Calculated properties

Q: What does r2SCAN+SOC give for hole carriers in La2ReO5 (space group I4/m, tetragonal) (remark: The undoped crystal's own electrons and holes change the coefficient by 10 μV/K or more up to 10¹⁹ per cm³ at 900 K, and the second set's often at heavier doping and lower temperature too. Those values hang on the gap, and on giving electrons and holes the same relaxation time. r2SCAN usually makes a gap too narrow. HSE06 gives these bands a gap of 1.98 eV)?
A: The thermoelectric power (TEP) at room temperature with doping of 1e+18 per cubic centimetre is 753 μV K⁻¹, the thermoelectric power (TEP) at room temperature with doping of 1e+19 per cubic centimetre is 554 μV K⁻¹, the thermoelectric power (TEP) at room temperature with doping of 1e+20 per cubic centimetre is 355 μV K⁻¹ and the thermoelectric power (TEP) at room temperature with doping of 1e+21 per cubic centimetre is 148 μV K⁻¹.

Q: What does r²SCAN give for MgZn2P2 (space group P-3m1)?
A: The theoretical E_g (direct) is 1.72 eV.

Q: What does r²SCAN give for Sr10MgRu4O20 (space group I4/m, tetragonal)?
A: The phonon free energy at 50 K is 55 meV per atom, the phonon free energy at 100 K is 53 meV per atom, the phonon free energy at 200 K is 42 meV per atom, the phonon free energy at 298 K is 22 meV per atom, the phonon free energy at 600 K is -78 meV per atom and the phonon free energy at 1000 K is -266 meV per atom.

Task: estimate the r²SCAN result for CaMg3O4 (space group Cmmm, orthorhombic).
Answer: ε_∞ 3.24, ionic contribution to the dielectric constant 9.82, optical index n 1.80, birefringence 0.002, below-bandgap Fresnel reflectance 0.082 and electronic contribution to the polarizability 8.53 Å³ per formula unit

Q: What does r2SCAN+SOC give for hole carriers in Ba3Si6O12N2 (space group P-3, trigonal)?
A: The thermoelectric power (TEP) at 600 K with doping of 1e+18 per cubic centimetre is 758 μV K⁻¹, the thermoelectric power (TEP) at 600 K with doping of 1e+19 per cubic centimetre is 560 μV K⁻¹, the thermoelectric power (TEP) at 600 K with doping of 1e+20 per cubic centimetre is 363 μV K⁻¹ and the thermoelectric power (TEP) at 600 K with doping of 1e+21 per cubic centimetre is 170 μV K⁻¹.

Q: What does r²SCAN give for Gd2Si2O7 (space group P21/c) (at 600 K)?
A: The lattice thermal conductivity along the a axis within a single 100 nm grain is 1.5 W m⁻¹ K⁻¹, the κ_L ∥ b (within one 100 nm grain) is 1.7 W m⁻¹ K⁻¹ and the κ_L along c in a single 100 nm grain is 1.7 W m⁻¹ K⁻¹.

Q: What does HSE06+SOC give for hole carriers in SbO2F (space group Cc, monoclinic) (remark: The holes are so heavy that they may hop rather than move in bands, which the calculation assumes)?
A: The thermoelectric power (TEP) at 600 K with doping of 1e+18 per cubic centimetre is 876 μV K⁻¹, the thermoelectric power (TEP) at 600 K with doping of 1e+19 per cubic centimetre is 678 μV K⁻¹, the thermoelectric power (TEP) at 600 K with doping of 1e+20 per cubic centimetre is 480 μV K⁻¹ and the thermoelectric power (TEP) at 600 K with doping of 1e+21 per cubic centimetre is 283 μV K⁻¹.

Q: What does HSE06+SOC give for hole carriers in Mg2Si2AsP3 (space group C2, monoclinic)?
A: The thermoelectric power (TEP) at 900 K with doping of 1e+18 per cubic centimetre is 726 μV K⁻¹, the thermoelectric power (TEP) at 900 K with doping of 1e+19 per cubic centimetre is 529 μV K⁻¹, the thermoelectric power (TEP) at 900 K with doping of 1e+20 per cubic centimetre is 339 μV K⁻¹ and the thermoelectric power (TEP) at 900 K with doping of 1e+21 per cubic centimetre is 169 μV K⁻¹.

Q: What does r²SCAN give for SrAg2GeSeS3 (space group P1, triclinic)?
A: The theoretical E_g (direct) is 0.85 eV.

Task: estimate the r²SCAN result for Sc3SnS6 (space group R-3, rhombohedral).
Answer: phonon free energy at 50 K 39 meV per atom, phonon free energy at 100 K 36 meV per atom, phonon free energy at 200 K 22 meV per atom, phonon free energy at 298 K -3 meV per atom, phonon free energy at 600 K -120 meV per atom and phonon free energy at 1000 K -335 meV per atom

Task: estimate the HSE06+SOC result for hole carriers in rock-salt gallium mononitride.
Answer: thermoelectric power (TEP) at 600 K with doping of 1e+18 per cubic centimetre 808 μV K⁻¹, thermoelectric power (TEP) at 600 K with doping of 1e+19 per cubic centimetre 610 μV K⁻¹, thermoelectric power (TEP) at 600 K with doping of 1e+20 per cubic centimetre 412 μV K⁻¹ and thermoelectric power (TEP) at 600 K with doping of 1e+21 per cubic centimetre 221 μV K⁻¹

Task: estimate the r²SCAN result for Pd5Au2In (space group I4/mmm, tetragonal).
Answer: ρ_a(300 K) 7.2 μΩ·cm and ρ_c(300 K) 12 μΩ·cm